Computed values

Crystal, Symmetry, Method, Remark, Result
HfWNbC3, P3m1, DFT-r2SCAN, -, formation energy per atom -0.59 eV per atom
Ca3Cu3As2Sb, P-62m, DFT-r2SCAN, -, formation energy per atom -0.81 eV per atom
MgTiO3, P4mm, r²SCAN+D3(BJ), doubtful, average electron effective mass 1.02 mₑ
Sc2SbTe, Pmmn, OFR2, doubtful: it includes the strain energy of another functional's geometry, formation energy per atom -1.20 eV per atom